Computed values

Formula	Case	Theory	Remark	Result
α-cristobalite SiO2(101) with 4.9 single silanols per nm²	C atom (in C5H12CuNO; bonded to 3 H and N; 1.3 Å above the adsorbate-free surface's top heavy atom) of the adsorbed product of the step O-H* + Cu(dmap)2 → O-Cu(dmap)* + Hdmap (dmap = 1-dimethylamino-2-propoxo), coverage 0.61 per nm²	HSE06 ΔSCF on r²SCAN+rVV10 geometries	not checked against measurements; the product may have lower forms	core-level C 1s binding-energy shift (relative to C bonded to 4 H in gaseous CH4) 0.89 eV
bare Pt(111) surface	surface Pt atom (bonded to 9 Pt, and to Mo of the adsorbate; 0.2 Å above the adsorbate-free surface's top heavy atom) beside the adsorbed product of the step MoF6 → MoF5* + F*, adsorbate coverage of 0.94 per nm²	r²SCAN ΔSCF on r²SCAN+rVV10 geometries	its lab check passed, but had no case like this; the program warned about the relaxation's electronic state; the product may have lower forms	core-level Pt 4f7/2 binding energy (from the Fermi level, calibrated to one measured line) 71.70 eV; core-level Pt 4f7/2 binding-energy shift (relative to the substrate's own line) 0.64 eV; initial-state part of the Pt 4f7/2 shift (relative to the substrate's own line) 0.16 eV; final-state (screening) part of the Pt 4f7/2 shift (relative to the substrate's own line) 0.48 eV
clean copper (110) surface	ordered monolayer of the phosphonic acid C12H27O3P (R-PO(OH)2 → RPO3H* + ½ H2, R = dodecyl), surface density 4.46 molecules per nm², 2 in each cell	optB88-vdW on rev-vdW-DF2 geometries	not checked against measurements; noisy by about 0.05 eV	work function of the uncoated surface 4.75 eV
pristine Ru(0001)	band of the antisymmetric W-F stretch of F bonded to Ru and W (one mode per cell) at the reacting site after the step WF5* → WF4* + F* (earlier: WF6 dissociates at its bond to F), computational cell 1.0 nm² in area	r²SCAN+rVV10	such values missed their lab check in r2SCAN+rVV10; the product may have lower forms	harmonic wavenumber 515 cm-1